First-principles data

Sr2HfIrO6 (space group C2/m) | PBEsol | density of states within about 0.2 eV of the Fermi level 0.488 states/eV per atom | spin polarisation near the Fermi level -31.96 % | shear modulus (Hill average) 50.08 GPa | Young's modulus (Hill average) 137.6 GPa | largest spin moment on one atom 0.392 μB | Poisson's ratio (Hill average) 0.374